| formula | symmetry | method | remark | result |
|---|---|---|---|---|
| ordered NbS0.5Se1.5 | No. 187 | RPBE | doubtful | density of states within about 0.4 eV of the Fermi level 0.712 states/eV per atom |
| ordered Hg0.8Zn0.2Te | No. 119 | AM05 | - | volume 34.6 Å³ per atom |